V$_{12}$Sn$_3$As (Pmmm)
functional: r²SCAN
principal component of the electric field gradient at the arsenic site: -3.71 ×10²¹ V/m²
arsenic electric field gradient (EFG) asymmetry parameter: 0.25
absolute value of the nuclear quadrupole coupling constant of arsenic: 27.9 MHz
highest As NQR frequency: 14.1 MHz

K2Ac2US6 (C2/m)
functional: r²SCAN+rVV10
principal component of the electric field gradient at the potassium site: -1.08 ×10²¹ V/m²
potassium electric field gradient (EFG) asymmetry parameter: 0.10
absolute value of the nuclear quadrupole coupling constant of potassium: 1.57 MHz
highest K NQR frequency: 0.787 MHz
principal component of the electric field gradient at the actinium site: 19.5 ×10²¹ V/m²
actinium electric field gradient (EFG) asymmetry parameter: 0.16

SrAuIn$_4$ (Pmma)
functional: r²SCAN
principal component of the electric field gradient at the strontium site: 2.74 ×10²¹ V/m²
strontium electric field gradient (EFG) asymmetry parameter: 0.86
absolute value of the nuclear quadrupole coupling constant of strontium: 20.2 MHz
highest Sr NQR frequency: 3.16 MHz

In$_2$ZrBr$_6$ (P2$_1$/c)
functional: r²SCAN+rVV10
principal component of the electric field gradient at the indium site: -1.61 ×10²¹ V/m²
indium electric field gradient (EFG) asymmetry parameter: 0.40
absolute value of the nuclear quadrupole coupling constant of indium: 30.0 MHz
highest In NQR frequency: 4.93 MHz
principal component of the electric field gradient at the zirconium site: -0.55 ×10²¹ V/m²
zirconium electric field gradient (EFG) asymmetry parameter: 0.76

YPd6Cu5 (Cmmm)
functional: r²SCAN
principal component of the electric field gradient at the yttrium site: 0.66 ×10²¹ V/m²
yttrium electric field gradient (EFG) asymmetry parameter: 0.31

BaAu$_2$In$_2$ (Pnma)
functional: r²SCAN
principal component of the electric field gradient at the barium site: 3.36 ×10²¹ V/m²
barium electric field gradient (EFG) asymmetry parameter: 0.61
absolute value of the nuclear quadrupole coupling constant of barium: 19.2 MHz
highest Ba NQR frequency: 10.2 MHz

TlAg2InTe4 (I-4)
functional: r²SCAN+rVV10
principal component of the electric field gradient at the tellurium site: -27.2 ×10²¹ V/m²
tellurium electric field gradient (EFG) asymmetry parameter: 0.72

Y8GeSb5 (I-4)
functional: r²SCAN+rVV10
principal component of the electric field gradient at the germanium site: 6.25 ×10²¹ V/m²
germanium electric field gradient (EFG) asymmetry parameter: 0.00
absolute value of the nuclear quadrupole coupling constant of germanium: 29.6 MHz
highest Ge NQR frequency: 4.93 MHz

Hf$_2$SnC (R$\bar{3}$m)
functional: r²SCAN
principal component of the electric field gradient at the carbon site: 0.14 ×10²¹ V/m²
carbon electric field gradient (EFG) asymmetry parameter: 0.00

Sr2IrIn8 (P4/mmm)
functional: r²SCAN
principal component of the electric field gradient at the strontium site: 0.61 ×10²¹ V/m²
strontium electric field gradient (EFG) asymmetry parameter: 0.00
absolute value of the nuclear quadrupole coupling constant of strontium: 4.52 MHz
highest Sr NQR frequency: 0.754 MHz

Tl$_4$OF$_2$ (I$\bar{4}$2m)
functional: r²SCAN+rVV10
principal component of the electric field gradient at the fluorine site: -0.74 ×10²¹ V/m²
fluorine electric field gradient (EFG) asymmetry parameter: 0.00

LaCoHf2N4 (Cmcm)
functional: r²SCAN
principal component of the electric field gradient at the lanthanum site: -10.7 ×10²¹ V/m²
lanthanum electric field gradient (EFG) asymmetry parameter: 0.66
absolute value of the nuclear quadrupole coupling constant of lanthanum: 53.4 MHz
highest La NQR frequency: 10.9 MHz
principal component of the electric field gradient at the cobalt site: 2.28 ×10²¹ V/m²
cobalt electric field gradient (EFG) asymmetry parameter: 0.94

C14H24N2O16S2 (P-1)
functional: r²SCAN+rVV10
principal component of the electric field gradient at the nitrogen site: 8.41 ×10²¹ V/m²
nitrogen electric field gradient (EFG) asymmetry parameter: 0.01
absolute value of the nuclear quadrupole coupling constant of nitrogen: 4.15 MHz
highest N NQR frequency: 3.13 MHz
principal component of the electric field gradient at the sulfur site: -1.82 ×10²¹ V/m²
sulfur electric field gradient (EFG) asymmetry parameter: 0.66

SrCI (C2/m)
functional: r²SCAN+rVV10
principal component of the electric field gradient at the strontium site: -0.56 ×10²¹ V/m²
strontium electric field gradient (EFG) asymmetry parameter: 0.42
absolute value of the nuclear quadrupole coupling constant of strontium: 4.14 MHz
highest Sr NQR frequency: 0.680 MHz
principal component of the electric field gradient at the carbon site: -6.74 ×10²¹ V/m²
carbon electric field gradient (EFG) asymmetry parameter: 0.04

LaRhZnSi$_2$ (I$\bar{4}$m2)
functional: r²SCAN
principal component of the electric field gradient at the lanthanum site: 1.06 ×10²¹ V/m²
lanthanum electric field gradient (EFG) asymmetry parameter: 0.00
absolute value of the nuclear quadrupole coupling constant of lanthanum: 5.29 MHz
highest La NQR frequency: 1.13 MHz
principal component of the electric field gradient at the rhodium site: -2.69 ×10²¹ V/m²
rhodium electric field gradient (EFG) asymmetry parameter: 0.00

Ba$_2$Zn$_4$In$_3$Al (P$\bar{4}$m2)
functional: r²SCAN
principal component of the electric field gradient at the barium site: 3.54 ×10²¹ V/m²
barium electric field gradient (EFG) asymmetry parameter: 0.09
absolute value of the nuclear quadrupole coupling constant of barium: 20.2 MHz
highest Ba NQR frequency: 10.1 MHz
principal component of the electric field gradient at the aluminum site: -1.71 ×10²¹ V/m²
aluminum electric field gradient (EFG) asymmetry parameter: 0.00